Q: What does TM give for BeCdHgSe₃ (space group Cm, monoclinic)?
A: The electron effective mass m* is 0.10 mₑ.

Q: What does AM05+SOC give for antiperovskite Ca₃SnO (space group Pm3̄m, cubic) (uniaxial [111] strain of -4.5%)?
A: The lowest ω_opt(Γ) (< 0 if imaginary) is 109.3 1/cm.

Q: What does mBJ give for Cd₆ZnSe₇ (space group R3m, rhombohedral)?
A: The calculated Eg^dir is 1.928 eV.

Task: estimate the PBEsol result for MgCd₂S₃ (space group P3̄m1, trigonal).
Answer: Voigt–Reuss–Hill shear modulus 41.53 GPa, Hill Young's modulus EH 106.6 GPa, elastic constant C11 137.3 GPa, elastic constant C12 52.44 GPa and elastic constant C13 56.09 GPa

Task: estimate the HSE06 result for LaAuS₂ (space group Pmma, orthorhombic).
Answer: calculated band gap 0.7 eV

Q: What does LDA give for cubic antiperovskite Ba₃SnO?
A: The lowest ω_opt(Γ) (< 0 if imaginary) is 38.86 1/cm.

Task: estimate the SCAN result for TiNi2Si (space group P63/mmc).
Answer: calculated band gap 0.0 eV

Q: What does r2SCAN+D3(BJ) give for CaHgAsCl (space group R3̄m, rhombohedral)?
A: The formation energy from the elements is -1.3 eV atom⁻¹.

Q: What does r²SCAN give for Na₃La₃S₃Te₂Se (space group Cm, monoclinic)?
A: The atomic volume is 29 Å^3/atom.

Task: estimate the PET-MAD-S 1.6 (machine-learned potential) result for Zr₂Mo₃N₅ (space group P6̄m2, hexagonal).
Answer: Voigt–Reuss–Hill shear modulus 131.1 GPa, Hill Young's modulus EH 334.2 GPa, elastic constant C11 444.6 GPa, elastic constant C12 170.9 GPa, elastic constant C13 115.7 GPa and elastic constant C33 537.0 GPa

Q: What does HSE06 give for TeSeO₆ (space group Pnn2, orthorhombic)?
A: The calculated band gap is 3.0 eV.

Q: What does rev-vdW-DF2 give for Pt₆SnPb₅ (space group R32, rhombohedral) (-0.75% (0001) biaxial strain)?
A: The DOS within ~0.4 eV of EF is 0.476 states/eV per atom, the energy difference ΔE with respect to the unstrained lattice is 1.212 meV per atom and the half-trace of the in-plane stress tensor (compression negative) is -1.234 GPa.

Task: estimate the mBEEF result for AsPTe₃ (space group Cm, monoclinic) (remark: doubtful: it includes the strain energy of another functional's geometry).
Answer: mixing energy relative to As₂Te₃ and P₂Te₃ in the C2/m structure 8.014 meV per atom

Q: What does LDA give for PdIn₂ (space group Fm3̄m, cubic)?
A: The elastic constant C44 is 30.66 GPa, the Poisson's ratio (Voigt–Reuss–Hill average) is 0.372, the longitudinal wave velocity of the polycrystalline aggregate is 3.959 km s⁻¹, the S-wave velocity of the polycrystalline material is 1.785 km s⁻¹ and the elastic-constant Debye temperature TD is 218.7 K.

Task: estimate the r²SCAN result for delafossite CuAlO2 (space group R-3m) (+2% biaxial strain in the (10-10) plane).
Answer: cell length a 2.838 Å, c-axis length 17.28 Å, density 4.991 g/cm³, average distance from each atom to its closest neighbor 1.898 Å, distance from oxygen to the closest atom in its first coordination shell 1.898 Å and longest center-to-vertex distance in the O coordination polyhedron 1.931 Å
When unstrained CuAlO2 (delafossite, R-3m) is measured, the density is 5.06 g/cm³. When unstrained CuAlO2 (rhombohedral, R-3m) is measured, a = 2.864, c = 16.95 Å.

Q: What does PET-OMAD-S (machine-learned potential) give for Ag₅Sn (space group R32, rhombohedral)?
A: The lowest ω_opt(Γ) (< 0 if imaginary) is 61.52 1/cm.

Q: What does vdW-DF-cx give for Y3SbTe2 (space group Immm) (remark: doubtful: it includes the strain energy of another functional's geometry)?
A: The formation energy from the elements is -1.4 eV atom⁻¹.

Q: What does PET-OMat-S (machine-learned potential) give for Hf₄Nb₄InSn (space group Cmmm, orthorhombic)?
A: The formation energy from the elements is -0.2 eV atom⁻¹.

Q: What does PBEsol give for TiPdAu (space group I4mm, tetragonal)?
A: The formation energy from the elements is -0.6 eV atom⁻¹.

Task: estimate the PBEsol result for AuInSn₂ (space group P4/mmm, tetragonal).
Answer: elastic constant C44 16.46 GPa, Poisson's ratio (Voigt–Reuss–Hill average) 0.413, longitudinal wave velocity of the polycrystalline aggregate 2.716 km s⁻¹, S-wave velocity of the polycrystalline material 1.043 km s⁻¹ and elastic-constant Debye temperature TD 122.7 K

Task: estimate the rev-vdW-DF2 result for MgZnTh₂N₄ (space group Pmm2, orthorhombic).
Answer: calculated band gap 0.6 eV

Q: What does r2SCAN+D3(BJ) give for Hf₂ZrTiS₄Se₄ (space group C2/m, monoclinic) (remark: without LO-TO splitting)?
A: The top zone-centre optical mode is 319 1/cm.

Task: estimate the AM05 result for Cu₂HgSiSeTe₃ (space group Cm, monoclinic).
Answer: formation energy from the elements -0.1 eV atom⁻¹

Task: estimate the PET-OMat-S (machine-learned potential) result for ScAsS₃ (space group R3c, rhombohedral).
Answer: Voigt–Reuss–Hill shear modulus 17.07 GPa, Hill Young's modulus EH 40.73 GPa, elastic constant C11 46.09 GPa, elastic constant C12 13.29 GPa, elastic constant C13 10.54 GPa and elastic constant C33 39.19 GPa

Task: estimate the mBEEF result for GaVO₄ (space group I4̄, tetragonal) (remark: doubtful).
Answer: reciprocal of the direction-averaged inverse hole effective mass 5.075 mₑ

Q: What does PBEsol+DMFT give for HfTi2Pt9 (space group P-3m1)?
A: The calculated band gap is 0.0 eV.

Task: estimate the r²SCAN result for YNaOS (space group R3̄m, rhombohedral) (in the YAgOS lattice).
Answer: average distance from each atom to its closest neighbor 2.386 Å and average distance from the Na site to its 7 nearest neighbors 2.744 Å

Q: What does vdW-DF3-opt2 give for RuSbTe (space group P2₁/c, monoclinic) (in the RuAsTe lattice)?
A: The calculated band gap is 0.9 eV.
As measured, unstrained RuSbTe (P21/c) has a band gap of 0.5 eV.

Task: estimate the LDA result for Al3BP3Sb (space group P3m1) (at 6 GPa).
Answer: calculated band gap 0.0 eV

Task: estimate the r²SCAN result for LaAu₂Ga₂ (space group I4/mmm, tetragonal).
Answer: density 10.69 g/cm³, average distance from each atom to its closest neighbor 2.719 Å, cell length a 4.530 Å, c-axis length 10.18 Å and average distance from the Au site to its 4 nearest neighbors 2.614 Å

Task: estimate the r2SCAN+SOC result for ordered Hf₀.₅Ti₀.₅B₂ (space group Pmmm, orthorhombic).
Answer: atomic volume 9 Å^3/atom

Q: What does r²SCAN give for hexagonal diamond Si (-2% (112̄0) biaxial strain)?
A: The lowest ω_opt(Γ) (< 0 if imaginary) is 95.75 1/cm.